Simulation summary

Calculations on an O atom (bonded to 2 Ga and 1 Zn at 1.85 to 2.02 Å) in a-GaZnO (Ga:Zn = 1:2) (defect-free, quenched sample 6) with HSE06 on r2SCAN geometries (remark: such values missed their lab check; a learned potential made the glass) yield a quadrupole coupling C_Q of ¹⁷O of 5.27 MHz.
Calculations on the reaction Sr-O + NH3 → Sr-NH2 + H-O of one molecule with one Sr-O bond in amorphous-phase SrTiO3 (at one 2.61 Å bond picked for a low product, with the attacked Sr bonded to 8 O, and the leaving O to 1 Ti and 3 Sr at angles of 87°, 104° and 159° to the bond) with PBE0-D3(BJ) on r2SCAN+rVV10 geometries (remark: not checked against measurements; a learned potential made the glass; other bonds change too; the search is unsure in glasses with a metal) yield an energy of the molecule beside the bond before it reacts (relative to the free gas and the empty glass) of 0.05 eV.
With r2SCAN-D4//rev-vdW-DF2, we obtain for the sublimation 1/2 Ga2(C7H10F6NO2)2(Me)4(s) → GaC9F6H16NO2(g) (C7H10F6NO2 has SMILES COCCNCC([O-])(C(F)(F)F)C(F)(F)F) (molecular crystal, space group P21/c, 2 formula units per primitive cell, hypothetical packing copied from the In analogue) (remark: the same calculation in rev-vdW-DF2 missed its lab check on differences between like compounds; the molecule's bonds changed as the crystal relaxed, so its structure may be wrong; the molecule's bonding changes as it leaves the crystal) a sublimation enthalpy at 298 K of 100.4 kJ/mol.
With r2SCAN molecular dynamics, we obtain for the recoil ejection of F from the surface of initially bare cubic TaN(100), then modified (N replaced by 3 F: 2.6 per nm²) (kick along the outward normal to the F atom, which has 1 F-Ta bond to the surface and is outermost, 0.77 nm² cell at 0 K, one trajectory after a recoil of 6.487 eV) (remark: the fragment may still share charge with the slab where its flight was stopped) a gain in potential energy (at 6.93 fs) of 1.51 eV, a gain in potential energy (at 15.22 fs) of 3.22 eV, a gain in potential energy (at 23.66 fs) of 4.18 eV, a gain in potential energy (at 35.86 fs) of 4.80 eV and a gain in potential energy (at 49.9 fs) of 5.08 eV.
Calculations on the second intermediate in the aqueous cleavage of the Si-N bond of SiCl(OH)2-NHSiH3 (a cluster model of nitride with leftover Cl) by HF2⁻ with NH4⁺ (3 further explicit waters, etchant at 1 mol/L, its parts already together, associative path; at this point: adduct) with ωB97M-V/SMD//B3LYP-D4 yield a Si-N Wiberg bond order (bond to the leaving group) of 0.48, an intrinsic atomic orbital charge on the central Si of 1.80 e, an intrinsic atomic orbital charge on the leaving N of -0.96 e and a Si-F Wiberg bond order (new bond) of 0.59.
With r2SCAN+rVV10, we obtain for Sc/W co-doped tetragonal HfO2 (P42/nmc) with 6.25% Sc and 3.12% W on the cation sites (stress-free, one quasi-random Hf29Sc2WO64 cell) a mean bond length of W of 1.843 Å.
Calculations on gallium at the zirconium position in zirconium nitride in #225 (rich limits set by the pure elements or spontaneous vacancies, ignoring other compounds) with r²SCAN (remark: not checked against measurements) yield a solution energy (Zr-rich, Ga from bulk Ga) of 4.19 eV and a solution energy (N-rich, Ga from bulk Ga) of 1.98 eV.
Calculations on the reaction O-Mn(iPr-amd)* + H2S → O-Mn(SH)* + HiPr-amd (co-reactant's ligand exchange; following O-H* + Mn(iPr-amd)2 → O-Mn(iPr-amd)* + HiPr-amd; the grafted Mn is bonded to one O and one OH of the surface; iPr-amd = N,N'-diisopropylacetamidinato) on SiO2(101) surface (α-cristobalite) bearing 4.9 OH/nm² as single silanols (1.63 nm² cell) with transition-state theory on ωB97M-V//r2SCAN+rVV10 (remark: r2SCAN+rVV10 missed its lab check on barriers; a barrierless path may exist; a lower path may exist; the products lie above the transition state) yield a log10 of the rate of crossing the barrier in s⁻¹ (from the gas at 1 Torr, per free site, 100 °C) of 3.5, a log10 of the rate of crossing the barrier in s⁻¹ (from the gas at 1 Torr, per free site, 200 °C) of 3.2, a log10 of the rate of crossing the barrier in s⁻¹ (from the gas at 1 Torr, per free site, 300 °C) of 3.0, a log10 of the rate of crossing the barrier in s⁻¹ (from the gas at 1 Torr, per free site, 400 °C) of 2.9, a log10 of the rate constant of crossing the barrier in s⁻¹ (from the adsorbed state, 100 °C) of 9.1 and a log10 of the rate constant of crossing the barrier in s⁻¹ (from the adsorbed state, 200 °C) of 9.8.
Calculations on a defect pair of silicon at the indium position and a phosphorus-site vacancy in zinc-blende indium phosphide (charge 0) with r²SCAN (remark: the vacancy's electrons may be shared out unevenly) yield a Bader charge of P (mean over 2 atoms 4.2 Å from the defect's centre) of -0.81 e, a Bader charge of In (mean over 3 atoms 4.3 Å from the defect's centre) of 0.82 e and a Bader charge of P (mean over 2 atoms 4.3 Å from the defect's centre) of -0.81 e.
Calculations on a surface Co atom (bonded to 9 Co, and to O and C of the adsorbate; 0.1 Å above the adsorbate-free surface's top heavy atom) beside the adsorbed product of the step OMe* → O* + CH3* (earlier: OMe is adsorbed alone) on uncovered (0001) face of cobalt (coverage 1.19 per nm²) with PBEsol ΔSCF on r2SCAN+rVV10 geometries (remark: the product may have lower forms; about the mean of a spin-split line) yield a core-level Co 2p3/2 binding-energy shift (relative to the substrate's own line) of -0.04 eV.
Calculations on the band of the antisymmetric deformation of CH3 bonded to three Ru (the lower in wavenumber of 2 such; one mode per cell) at the reacting site after the step AlMe3 → AlMe2* + Me* on Ru(0001) surface with a (2×2) overlayer of O in hcp hollows at 0.25 ML coverage (1.0 nm² cell) with r2SCAN+rVV10 (remark: such values missed their lab check in r2SCAN+rVV10; the product may have lower forms) yield a harmonic wavenumber of 1272 cm-1 and a harmonic wavenumber with D in place of H of 928 cm-1.
Calculations on an extra Ar atom in amorphous Ta4N5 (in one cell, at the most stable site, with nearby atoms N 2.53, N 2.57, Ta 2.58, N 2.69, N 2.70, N 2.77, N 2.86, Ta 3.00, Ta 3.05, Ta 3.12 Å away) with r²SCAN (remark: a learned potential made the glass) yield a vibrational frequency of Ar in the fixed host (lowest of three modes) of 173 cm⁻¹, a vibrational frequency of Ar in the fixed host (middle of three modes) of 223 cm⁻¹ and a vibrational frequency of Ar in the fixed host (highest of three modes) of 302 cm⁻¹.
Calculations on the oxidative addition of SiH2Cl2 at the Ir centre of Ir(Me-amd)(CO)2 in the gas phase to yield Ir(Me-amd)(SiH2Cl)Cl(CO)2 (Me-amd: N,N'-dimethylacetamidinate) with PW6B95-D3(BJ)//ωB97X-D3(BJ) (remark: the same calculation in ωB97M-V missed its lab check on activation energies) yield an activation enthalpy at 298 K (from separated reactants, singlet path) of 66.6 kJ/mol.
Calculations on an O atom (neighbours Zn at 1.92 Å (which has 4 O), Zn at 2.02 Å (4 O), In at 2.16 Å (5 O), Zn at 2.16 Å (4 O); 2.25 Å from the defect) at an O vacancy (charge 0; the missing O was bonded to 3 In and 1 Zn; nearest metals In at 1.9 Å, Zn at 2.3 Å, In at 2.4 Å, In at 2.5 Å and Zn at 2.8 Å) in amorphous indium gallium zinc oxide with an atomic ratio of In:Ga:Zn = 2:1:3 with LAK on r2SCAN geometries (remark: such values missed their lab check; a learned potential made the glass; it may ionize in a larger cell) yield a quadrupole coupling C_Q of ¹⁷O of 1.69 MHz and a field-gradient asymmetry η of 0.11.
With rev-vdW-DF2, we obtain for solid La(C13H28N3)3 (C13H28N3 has SMILES CC(C)N=C([N-]C(C)C)N(C(C)C)C(C)C) (molecular crystal, space group P21/c, 4 formula units per primitive cell, hypothetical packing copied from the Ce analogue) (remark: this method missed its lab check on differences between like compounds; this functional's sublimation energies depend on the pseudopotentials) a static sublimation energy (no vibrations) of 184.6 kJ/mol, a sublimation enthalpy at 298 K (estimated as the static energy minus 2RT) of 179.6 kJ/mol, an energy to separate the crystal into unrelaxed molecules of 195.4 kJ/mol and an energy change of a free molecule on relaxing from its shape in the crystal of -10.8 kJ/mol.
Calculations on an In atom (with a share of the trapped electrons; neighbours O at 2.12, 2.19, 2.25 and 2.57 Å; nearest metal In at 2.81 Å; 5.16 Å from the defect) at interstitial H (charge -1; as a hydroxyl; nearest metals Ga at 2.4 Å, In at 2.6 Å, Ga at 2.8 Å, In at 3.0 Å and In at 3.1 Å) in a-InGaO (In:Ga = 2:1) with r2SCAN ΔSCF (remark: not checked against measurements; a learned potential made the glass; metals trap two of the electrons, and in HSE06 such forms are almost never as stable as charge +1; without the cell's charged background, about 0.2 eV higher per unit of positive charge) yield a core-level In 3d binding-energy shift (relative to its element's mean in the defect-free film) of -0.51 eV.
With rev-vdW-DF2, we obtain for CH3OH on the (110) surface of molybdenum precovered with 6.2 oxygen atoms per nm² (1.12 nm² cell) (remark: this method missed its lab check on clean surfaces) an adsorption energy (negative if bound) of -0.91 eV and a change in adsorption energy from the clean surface (positive if weaker) of -0.07 eV.
With optB88-vdW//rev-vdW-DF2, we obtain for transfer of the cyclo-CH2CHCHCHCHCH ligand from the Ir adatom of Ir(cyclo-CH2CHCHCHCHCH)* to the Ir(100) surface (remark: this method puts whole depositions too far uphill) a reaction energy (each species adsorbed separately) of -0.60 eV.
With DD-r2SCAN + one-dimensional multiphonon theory with HSE06 coupling, we obtain for Sb on La's site in hexagonal La2O3 in P-3m1 (net spin 0 μB at charge 0 and 1 μB at charge -1) (remark: one charge is never the lowest (negative U); from an extrapolated curve; such values missed their lab check badly, and real capture can be far faster) a direct multiphonon capture cross-section at 300 K (electron capture at charge 0) of 1.6e-18 cm².
With HISS, we obtain for an O vacancy with added 2 F near the interface of SiO2 on Si0.75Ge0.25(001) strained to Si (0.4 Å into the amorphous SiO2 from interface 1) (remark: one site in one model; one charge is only metastable; the same calculation in HSE06 missed its lab check) a transition level above valence band of Si0.75Ge0.25 (+2/0) of -0.62 eV.
With HSE06 on r2SCAN geometries, we obtain for an O atom (bonded to 2 Ga and 1 Zn at 1.82 to 1.97 Å) in amorphous In-Ga-Zn oxide (In:Ga:Zn = 1:3:6) (defect-free, quenched sample 6) (remark: such values missed their lab check; a learned potential made the glass) a quadrupole coupling C_Q of ¹⁷O of 4.43 MHz.
Calculations on an interstitial F atom beneath the IrSi(011) surface with Si termination (axes b < a < c, 1.3 F atoms/nm², most stable site up to 2.15 Å deep) with rev-vdW-DF2 (remark: a host atom moved far off its site) yield a largest displacement of a host atom of 1.23 Å and a strain energy of the host lattice of 1.77 eV.
Calculations on a defect pair of carbon at the nitrogen position and silicon at the aluminum position in wurtzite aluminum nitride (charge +1, spin 1/2, about Cs symmetry, nucleus: Al with 4 N at 1.88 to 1.94 Å, 2.95 Å from the atom with the most spin) with HSE06 (remark: the sign means little, as η is near 1) yield a quadrupole coupling eQVzz/h of ²⁷Al of 3.56 MHz and a field-gradient asymmetry η of 0.96.
With HSE06 on r2SCAN geometries, we obtain for a Ga atom (bonded to 4 O at 1.80 to 1.90 Å) (the higher in coupling of 2 such) in a-GaZnO (Ga:Zn = 1:1) (defect-free, quenched sample 4) (remark: such values missed their lab check; a learned potential made the glass; the sign means little, as η is near 1) a quadrupole coupling C_Q of ⁷¹Ga of 14.0 MHz.